Compound; Space group; System; Theory; Result
GaIn4P3Sb2; #160; -0.8% (11-20) biaxial strain; r2SCAN; strain normal to the (11-20) plane 0.649 %
rubidium hexachloroplumbate (Rb2PbCl6); #164; -; r2SCAN; lowest optical phonon at the zone centre (negative if imaginary) 14.72 cm⁻¹
LiTlCd2F4Cl2; I4mm; at 1 GPa; PBEsol; volume 19.6 Å³/atom
CaCuF6; #148; -; PBEsol; magnetic moment 0.12 μB/atom
PoSe4Te; #10; -; PET-MAD-S 1.6+D3(BJ) (machine-learned potential); volume 28.5 Å³/atom
LaPdPt4; #187; -; r2SCAN; "lattice constant a 5.397 Å; lattice constant c 4.419 Å; density 15.28 g/cm³; mean distance to the nearest neighbour 2.767 Å"
Au3LiY4; #123; -2.4% (001) biaxial strain; HSE06; "density of states within about 0.2 eV of the Fermi level 0.464 states/eV per atom; energy relative to the unstrained cell 12.65 meV/atom; mean in-plane stress, positive in tension -3.478 GPa"
BGa4P5; #119; -; PBEsol; bulk modulus 96 GPa
kesterite Cu2ZnGeS4; I-4; +2% biaxial strain in the (100) plane; PET-OMAD-S+D3(BJ) (machine-learned potential); lowest optical phonon at the zone centre (negative if imaginary) 75.76 cm⁻¹
ordered Mg0.75Cd0.25O; #12; -; PET-MAD-S 1.6 (machine-learned potential); "shear modulus (Hill average) 94.26 GPa; Young's modulus (Hill average) 233.2 GPa; Poisson's ratio (Hill average) 0.237; longitudinal speed of sound in a polycrystal 7.375 km/s; transverse speed of sound in a polycrystal 4.329 km/s; elastic Debye temperature 656.9 K"
Cl6MoNa; #148; uniaxial strain ε = +3% along [0001]; r2SCAN; volume 25.8 Å³/atom
Al2Ir; #71; -; LDA; formation energy -0.77 eV/atom